{"formula": "amorphous phase of In-Ga-Zn-O with 2:1:3 cation stoichiometry", "case": "In atom (bonded to 6 O; 3.04 Å from the defect) at interstitial H (charge -1; as a hydroxyl; nearest metals Ga at 2.3 Å, In at 2.7 Å, Zn at 2.7 Å, In at 2.9 Å and In at 3.0 Å)", "xc": "r2SCAN", "remark": "not checked against measurements; a learned potential made the glass; the structure isn't a minimum in HSE06; it may ionize in a larger cell; metals trap two of the electrons, and in HSE06 such forms are almost never as stable as charge +1; without the cell's charged background, about 0.2 eV higher per unit of positive charge; with the core hole its sign may differ", "ΔE_B(In 1s, initial state) with respect to the pristine-film In average [eV]": 0.23, "initial-state indium 1s core-electron binding energy minus that of the same atom without the defect [eV]": 0.06}
{"formula": "a-In-Ga-O (cation ratio In:Ga = 2:1)", "case": "In atom (bonded to 6 O; 3.62 Å from the defect) at an O vacancy holding one H (charge +1; as H on metal; the missing O was bonded to 4 In; nearest metals In at 2.2 Å, In at 2.2 Å, In at 2.4 Å, In at 2.6 Å and In at 3.6 Å)", "xc": "r2SCAN", "remark": "not checked against measurements; a learned potential made the glass; without the cell's charged background, about 0.2 eV higher per unit of positive charge; with the core hole its sign may differ", "ΔE_B(In 1s, initial state) with respect to the pristine-film In average [eV]": -0.39, "initial-state indium 1s core-electron binding energy minus that of the same atom without the defect [eV]": 0.13}